Compound; Case; Functional; Remark; Result
cyclo[C(CHCH3)CHCHCHCH] adsorbed on Mo(110); -; RPBE//rev-vdW-DF2; the same calculation in rev-vdW-DF2 missed its lab check; "surface binding energy of the adsorbate, Eb (negative if bound) -1.81 eV; formation energy (reference species: CH4(g), H2(g)) 7.22 eV"
pyridine adsorbed on amorphous Al2O3 with 7.2 F per nm²; coverage 0.90 per nm², intact; HSE06-D3//r2SCAN+rVV10; "not checked against measurements; one small patch, and a learned potential made the glass; the surface is metastable, as it has a lower form"; adsorption energy, negative when adsorption is favourable -2.08 eV